Compound, Case, Theory, Remark, "Integrated IR absorption intensity per cell, polarised along the surface normal [km/mol]"
(101)-oriented alpha-cristobalite SiO₂ with 4.9 Q3 Si-OH surface sites per nm², "band of the O-H stretch of hydrogen-bonded OH bonded to Si (one mode per cell) at the reacting site before the step Hf-O-H* + Ti(OMe)4 → Hf-O-Ti(OMe)3* + MeOH (earlier: HfCl4 binds at O-H and loses Cl as HCl, then H2O replaces the grafted group's Cl with OH, releasing HCl (three times)), lateral cell size 1.6 nm²", DFT (PBEsol), not checked against measurements, 290